formula, symmetry, case, theory, remark, result
CsIrTe2, "R-3m, no. 166", -, SevenNet-l3i5 (machine-learned potential), without LO-TO splitting, highest zone-center phonon 155 cm⁻¹
HfZr2SiC4, "P3m1, no. 156", "+1.5% (11-20) biaxial strain, out-of-plane dimension fixed", GGA-PBEsol, without LO-TO splitting, highest zone-center phonon 719 cm⁻¹
L12 TaRh3, "Pm-3m, no. 221", -2.4% [110] uniaxial strain, r²SCAN+SOC, -, "density of states within about 0.2 eV of the Fermi level 0.482 states/eV per atom; mean Fermi velocity 5.607 10⁵ m/s; energy relative to the unstrained cell 12.51 meV/atom; uniaxial stress, positive in tension -11.90 GPa"
ordered Hf0.8Zr0.2S1.2Se0.8, "P3m1, no. 156", -, rVV10, -, volume 24.0 Å³ per atom
TiSiC2, "P3m1, no. 156", -, GGA-PBEsol, without LO-TO splitting, highest zone-center phonon 721 cm⁻¹
BaPdIn, P-6m2, -, r²SCAN, -, formation energy -0.61 eV per atom
TiRhCu, "C2/c, no. 15", "+4.5% (010) biaxial strain, out-of-plane dimension fixed", BLYP, -, "density of states within about 0.2 eV of the Fermi level 0.632 states/eV per atom; energy relative to the unstrained cell 59.03 meV/atom; mean in-plane stress, positive in tension 12.50 GPa"
MgCoSb, "F-43m, no. 216", -, GGA-PBEsol, -, elastic constant C44 44.34 GPa; Poisson's ratio (Hill average) 0.293; longitudinal speed of sound in a polycrystal 5.040 km/s; transverse speed of sound in a polycrystal 2.726 km/s; elastic Debye temperature 346.9 K